Simulation summary

compound & symmetry & case & theory & result \\
\hline
Cu2(AsO4)Cl & P2_1/m, no. 11 & - & derived from the filling of voids (a learned potential's choice of filling) & capacity on filling it with Li 44 mAh/g \\
NiCrO4 (nickel chromate) & Cmcm, no. 63 & - & r2SCAN+U & capacity on filling it with Li 148 mAh/g; mean voltage of filling it with Li 3.00 V \\
NiRhF6 & R-3, no. 148 & - & r2SCAN+U & capacity on filling it with Li 95 mAh/g; mean voltage of filling it with Li 4.80 V \\
Li4PrZnSb3 & R3m & element: Li & derived from the filling of voids (a learned potential's choice of filling) & capacity on filling it with Li 44 mAh/g \\
SrCrTeO6 & P312, no. 149 & - & derived from the filling of voids (a learned potential's choice of filling) & capacity on filling it with Li 72 mAh/g \\
BiCrO4 & I4_1/amd, no. 141 & - & r2SCAN & capacity on filling it with Li 81 mAh/g; mean voltage of filling it with Li 2.52 V \\
Mn2CrO6 & P-1, no. 2 & element: Li & derived from the filling of voids (a learned potential's choice of filling) & capacity on filling it with Li 101 mAh/g \\
alpha-quartz-type ferric phosphate & P3_121, no. 152 & - & r2SCAN+U & capacity on filling it with Li 170 mAh/g; mean voltage of filling it with Li 3.17 V \\
PbNiCo3O8 & C2/m, no. 12 & - & derived from the filling of voids (a learned potential's choice of filling) & capacity on filling it with Li 46 mAh/g \\
LiTi2O4 & Imm2 & element: Li & derived from the filling of voids (a learned potential's choice of filling) & capacity on filling it with Li 154 mAh/g \\
Cr3O8 & P-1 & element: Li & derived from the filling of voids (a learned potential's choice of filling) & capacity on filling it with Li 92 mAh/g \\
CaNi4O8 & R-3m, no. 166 & - & r2SCAN+U & capacity on filling it with Li 129 mAh/g; mean voltage of filling it with Li 3.38 V \\
FeV2O6 & C2/c, no. 15 & - & r2SCAN+U & capacity on filling it with Li 103 mAh/g; mean voltage of filling it with Li 2.75 V \\
YCrO4 & I41/amd & - & r2SCAN+U & capacity on filling it with Li 64 mAh/g; mean voltage of filling it with Li 2.49 V \\
Ca2FeNbO6 & R3, no. 146 & element: Li & derived from the filling of voids (a learned potential's choice of filling) & capacity on filling it with Li 81 mAh/g \\
VP2O7 & P21 & element: Li & derived from the filling of voids (a learned potential's choice of filling) & capacity on filling it with Li 116 mAh/g \\